* VCrAs2 (#26): PBEsol volume 14.1 Å³/atom
* monoclinic ordered Al$_{0.5}$Ga$_{0.5}$Te$_{0.5}$Se$_{0.5}$ (#6): PBE+D3(BJ) volume 27.2 Å³/atom